| Crystal | Symmetry | experimental value | Functional | Result |
|---|---|---|---|---|
| HfVCSi | #160 | - | MACE-MPA-0 (machine-learned potential) | c44 52.42 GPa; Poisson's ratio (Voigt–Reuss–Hill average) 0.309; isotropic aggregate VP 5.104 km/s; S-wave velocity of the polycrystalline material 2.681 km/s; ΘD (elastic) 372.9 K |
| Zn2HgSeTe2 | #156 | - | SevenNet-0 (machine-learned potential) | c44 11.89 GPa; Poisson's ratio (Voigt–Reuss–Hill average) 0.356; isotropic aggregate VP 3.085 km/s; S-wave velocity of the polycrystalline material 1.457 km/s; ΘD (elastic) 157.4 K |
| Fe3PdPtNi | P3m1 | - | MACE-MPA-0 (machine-learned potential) | c44 37.23 GPa; Poisson's ratio (Voigt–Reuss–Hill average) 0.378; isotropic aggregate VP 4.809 km/s; S-wave velocity of the polycrystalline material 2.129 km/s; ΘD (elastic) 301.8 K |
| Cu2GaAlO4 | P-3m1 | - | MACE-MPA-0 (machine-learned potential) | c44 35.17 GPa; Poisson's ratio (Voigt–Reuss–Hill average) 0.314; isotropic aggregate VP 6.563 km/s; S-wave velocity of the polycrystalline material 3.418 km/s; ΘD (elastic) 514.1 K |
| body-centered cubic Sr | - | Sr (α (A1), Fm-3m): Poisson's ratio = 0.28 (298 K) | r2SCAN | c44 11.23 GPa; Poisson's ratio (Voigt–Reuss–Hill average) 0.328 |
| rock-salt ScSe | - | - | LDA | c44 27.23 GPa; Poisson's ratio (Voigt–Reuss–Hill average) 0.286; isotropic aggregate VP 5.535 km/s; S-wave velocity of the polycrystalline material 3.030 km/s; ΘD (elastic) 376.5 K |
| PtCoSi (platinum cobalt silicide) | #216 | - | r2SCAN | c44 64.25 GPa; Poisson's ratio (Voigt–Reuss–Hill average) 0.332; isotropic aggregate VP 5.381 km/s; S-wave velocity of the polycrystalline material 2.701 km/s; ΘD (elastic) 377.9 K |
| HgBe2SeTe2 | #119 | - | PET-OMAD-S (machine-learned potential) | c44 35.11 GPa; Poisson's ratio (Voigt–Reuss–Hill average) 0.293; isotropic aggregate VP 3.813 km/s; S-wave velocity of the polycrystalline material 2.062 km/s; ΘD (elastic) 237.9 K |